Computed values

When Hf₃InF₁₅ [R-3c] is calculated with DFT-r2SCAN, the In root mean square displacement (1D RMSD) at 298 K is 0.069 angstrom, the Hf root mean square displacement (1D RMSD) at 298 K is 0.060 angstrom and the F root mean square displacement (1D RMSD) at 298 K is 0.108 angstrom. When GaInTeO₆ [P-31c] is calculated with DFT-r2SCAN, the In root mean square displacement (1D RMSD) at 298 K is 0.062 angstrom, the Ga root mean square displacement (1D RMSD) at 298 K is 0.064 angstrom, the Te root mean square displacement (1D RMSD) at 298 K is 0.053 angstrom and the O root mean square displacement (1D RMSD) at 298 K is 0.072 angstrom. We ran DFT-r2SCAN on W₃Gd₂O₁₂ [C2/c] and found that its Gd root mean square displacement (1D RMSD) at 298 K is 0.074 angstrom, its W root mean square displacement (1D RMSD) at 298 K is 0.078 angstrom and its O root mean square displacement (1D RMSD) at 298 K is 0.101 angstrom. We ran DFT-r2SCAN on HgMg₃O₄ [Cmmm] and found that its Mg root mean square displacement (1D RMSD) at 298 K is 0.079 angstrom, its Hg root mean square displacement (1D RMSD) at 298 K is 0.073 angstrom and its O root mean square displacement (1D RMSD) at 298 K is 0.083 angstrom. When ZrPtBa₂O₆ [Fm-3m] is calculated with DFT-r2SCAN, the Ba root mean square displacement (1D RMSD) at 298 K is 0.074 angstrom, the Pt root mean square displacement (1D RMSD) at 298 K is 0.045 angstrom, the Zr root mean square displacement (1D RMSD) at 298 K is 0.054 angstrom and the O root mean square displacement (1D RMSD) at 298 K is 0.080 angstrom. When CeB₄O₈H₂Cl [Cc] is calculated with r2SCAN+U, the Ce root mean square displacement (1D RMSD) at 298 K is 0.074 angstrom, the H root mean square displacement (1D RMSD) at 298 K is 0.176 angstrom, the B root mean square displacement (1D RMSD) at 298 K is 0.075 angstrom, the O root mean square displacement (1D RMSD) at 298 K is 0.088 angstrom and the Cl root mean square displacement (1D RMSD) at 298 K is 0.108 angstrom. When PbRb₃Cl₅ [Pnma] is calculated with r2SCAN+rVV10, the Rb root mean square displacement (1D RMSD) at 298 K is 0.161 angstrom, the Pb root mean square displacement (1D RMSD) at 298 K is 0.138 angstrom and the Cl root mean square displacement (1D RMSD) at 298 K is 0.164 angstrom. We ran DFT-r2SCAN on ScGaB₂O₆ [R-3] and found that its Sc root mean square displacement (1D RMSD) at 298 K is 0.064 angstrom, its Ga root mean square displacement (1D RMSD) at 298 K is 0.060 angstrom, its B root mean square displacement (1D RMSD) at 298 K is 0.064 angstrom and its O root mean square displacement (1D RMSD) at 298 K is 0.070 angstrom. We ran r2SCAN+U on NiRb₂F₆ [Fm-3m] and found that its Rb root mean square displacement (1D RMSD) at 298 K is 0.141 angstrom, its Ni root mean square displacement (1D RMSD) at 298 K is 0.119 angstrom and its F root mean square displacement (1D RMSD) at 298 K is 0.150 angstrom. When Rb2PdF4 [P4/mmm] is calculated with DFT-r2SCAN, the Rb root mean square displacement (1D RMSD) at 298 K is 0.151 angstrom, the Pd root mean square displacement (1D RMSD) at 298 K is 0.121 angstrom and the F root mean square displacement (1D RMSD) at 298 K is 0.150 angstrom. When pyrochlore Ru₂Tm₂O₇ is calculated with DFT-r2SCAN, the Tm root mean square displacement (1D RMSD) at 298 K is 0.072 angstrom, the Ru root mean square displacement (1D RMSD) at 298 K is 0.051 angstrom and the O root mean square displacement (1D RMSD) at 298 K is 0.071 angstrom. When half-Heusler SnAuY [F-43m] is calculated with DFT-r2SCAN, the Y root mean square displacement (1D RMSD) at 298 K is 0.080 angstrom, the Au root mean square displacement (1D RMSD) at 298 K is 0.086 angstrom and the Sn root mean square displacement (1D RMSD) at 298 K is 0.079 angstrom. When Ni₉O₁₀ [P-1] is calculated with r2SCAN+U, the Ni root mean square displacement (1D RMSD) at 298 K is 0.060 angstrom and the O root mean square displacement (1D RMSD) at 298 K is 0.069 angstrom. When KNH₂ [P2₁/m] is calculated with r2SCAN+rVV10, the K root mean square displacement (1D RMSD) at 298 K is 0.154 angstrom, the N root mean square displacement (1D RMSD) at 298 K is 0.158 angstrom and the H root mean square displacement (1D RMSD) at 298 K is 0.225 angstrom. When SnMgTeO₆ [P321] is calculated with DFT-r2SCAN, the Mg root mean square displacement (1D RMSD) at 298 K is 0.076 angstrom, the Sn root mean square displacement (1D RMSD) at 298 K is 0.058 angstrom, the Te root mean square displacement (1D RMSD) at 298 K is 0.054 angstrom and the O root mean square displacement (1D RMSD) at 298 K is 0.073 angstrom. When SrBa₅S₆ [C2/m] is calculated with r2SCAN+rVV10, the Ba root mean square displacement (1D RMSD) at 298 K is 0.099 angstrom, the Sr root mean square displacement (1D RMSD) at 298 K is 0.101 angstrom and the S root mean square displacement (1D RMSD) at 298 K is 0.104 angstrom. We ran r2SCAN+rVV10 on BaSe₂S [P-42₁m] and found that its Ba root mean square displacement (1D RMSD) at 298 K is 0.121 angstrom, its Se root mean square displacement (1D RMSD) at 298 K is 0.117 angstrom and its S root mean square displacement (1D RMSD) at 298 K is 0.122 angstrom. We ran r2SCAN+rVV10 on Y₂SiCl₂ [P-3m1] and found that its Y root mean square displacement (1D RMSD) at 298 K is 0.086 angstrom, its Si root mean square displacement (1D RMSD) at 298 K is 0.084 angstrom and its Cl root mean square displacement (1D RMSD) at 298 K is 0.107 angstrom. When BaZnSe₂O₈ [R-3] is calculated with DFT-r2SCAN, the Ba root mean square displacement (1D RMSD) at 298 K is 0.108 angstrom, the Zn root mean square displacement (1D RMSD) at 298 K is 0.094 angstrom, the Se root mean square displacement (1D RMSD) at 298 K is 0.083 angstrom and the O root mean square displacement (1D RMSD) at 298 K is 0.110 angstrom. We ran r2SCAN+rVV10 on Sc₂Te₃ [Immm] and found that its Sc root mean square displacement (1D RMSD) at 298 K is 0.101 angstrom and its Te root mean square displacement (1D RMSD) at 298 K is 0.106 angstrom. We ran DFT-r2SCAN on In₂La [Imma] and found that its La root mean square displacement (1D RMSD) at 298 K is 0.094 angstrom and its In root mean square displacement (1D RMSD) at 298 K is 0.110 angstrom. When Sr2Pd3O8 [R-3m] is calculated with DFT-r2SCAN, the Sr root mean square displacement (1D RMSD) at 298 K is 0.082 angstrom, the Pd root mean square displacement (1D RMSD) at 298 K is 0.067 angstrom and the O root mean square displacement (1D RMSD) at 298 K is 0.084 angstrom. When Pt₁₀Mg₅Si₁₆ [F-43m] is calculated with DFT-r2SCAN, the Mg root mean square displacement (1D RMSD) at 298 K is 0.099 angstrom, the Pt root mean square displacement (1D RMSD) at 298 K is 0.071 angstrom and the Si root mean square displacement (1D RMSD) at 298 K is 0.074 angstrom. When RhTiAs [F-43m] is calculated with DFT-r2SCAN, the Ti root mean square displacement (1D RMSD) at 298 K is 0.066 angstrom, the Rh root mean square displacement (1D RMSD) at 298 K is 0.066 angstrom and the As root mean square displacement (1D RMSD) at 298 K is 0.067 angstrom.